Simulation summary

## rhombohedral Ca₃N₈ScTa₃ (R3̄m, #166)
DFT-r2SCAN results
electron density-of-states effective mass: 0.29 m_e
effective DOS Nc (T = 300 K): 3.8e+18 cm⁻³
ΔE to next CB: 0.54 eV
hole mass: 0.54 m_e
m*_DOS,h: 1.2 m_e
effective DOS Nv (T = 300 K): 3.1e+19 cm⁻³

## trigonal CsF₆KTc (P3̄1c, #163)
DFT-r2SCAN results
electron density-of-states effective mass: 28 m_e
effective DOS Nc (T = 300 K): 3.6e+21 cm⁻³
energy of the next same-spin conduction band above the lowest conduction band: 0.00 eV
separation between Ec↑ and Ec↓: 1.38 eV
m*_DOS,h: 32 m_e
effective DOS Nv (T = 300 K): 4.5e+21 cm⁻³

## orthorhombic BaF₂₂Ru₂Xe₅ (Fmmm, #69)
DFT-r2SCAN results
electron density-of-states effective mass: 13 m_e
effective DOS Nc (T = 300 K): 1.2e+21 cm⁻³
energy of the next same-spin conduction band above the lowest conduction band: 0.00 eV
separation between Ec↑ and Ec↓: 1.12 eV
hole mass: 11 m_e
m*_DOS,h: 6.6 m_e

## trigonal CErN₂O₂Tm (P3m1, #156)
DFT-r2SCAN results
electron density-of-states effective mass: 0.71 m_e
effective DOS Nc (T = 300 K): 1.5e+19 cm⁻³
ΔE to next CB: 1.23 eV
hole mass: 2.9 m_e
m*_DOS,h: 8.1 m_e
effective DOS Nv (T = 300 K): 5.7e+20 cm⁻³

## orthorhombic Na₃PaSe₄ (Cmmm, #65)
r2SCAN+rVV10 results
electron density-of-states effective mass: 11 m_e
effective DOS Nc (T = 300 K): 9.5e+20 cm⁻³
ΔE to next CB: 0.05 eV
hole mass: 2.7 m_e
m*_DOS,h: 5.3 m_e
effective DOS Nv (T = 300 K): 3.1e+20 cm⁻³

## Cs2MnAuCl6 (I4/mmm)
r2SCAN+U+rVV10 results
electron density-of-states effective mass: 1.9 m_e
effective DOS Nc (T = 300 K): 6.7e+19 cm⁻³
energy of the next same-spin conduction band above the lowest conduction band: 2.90 eV
separation between Ec↑ and Ec↓: 2.02 eV
hole mass: 0.60 m_e
m*_DOS,h: 1.1 m_e

## rhombohedral Cd₂O₆SbY (R3, #146)
DFT-r2SCAN results
electron density-of-states effective mass: 0.31 m_e
effective DOS Nc (T = 300 K): 4.3e+18 cm⁻³
ΔE to next CB: 3.08 eV
hole mass: 3.9 m_e
m*_DOS,h: 6.2 m_e
effective DOS Nv (T = 300 K): 3.8e+20 cm⁻³

## tetragonal AuCs₂I₄ (P4/mmm, #123)
r2SCAN+rVV10 results
electron density-of-states effective mass: 3.1 m_e
effective DOS Nc (T = 300 K): 1.4e+20 cm⁻³
energy of the next same-spin conduction band above the lowest conduction band: 1.67 eV
hole mass: 1.5 m_e
m*_DOS,h: 2.7 m_e
effective DOS Nv (T = 300 K): 1.1e+20 cm⁻³